Calculated properties

CuO (P4_2/mmc, No. 131), S_O center, substitution level 1/16
functional: r2SCAN+D3(BJ)
remark: doubtful: a missing or small moment may come from starting with too little spin, or none
D(E) averaged from about 0.4 eV below to about 0.4 eV above E_F: 0.544 states/eV per atom

(100)-oriented MgBeZn2O4 surface (I-42m, No. 121), slab thickness = 11.0 Å
functional: HSE06
calculated smallest direct gap: 2.108 eV

(100)-oriented CaPt2Ga2 surface (I4/mmm, No. 139), slab thickness = 8.2 Å
functional: HSEsol
remark: doubtful: it includes the strain energy of another functional's geometry
E_surf: 1.18 J m⁻²

Li2MnTeO6 (C2), (100) surface, 9.5 Å film
functional: HSE06
nearest-neighbor distance averaged over all atoms: 1.863 angstrom
height difference between the highest and lowest nuclei in the film: 9.390 angstrom
minimum interatomic distance: 1.636 angstrom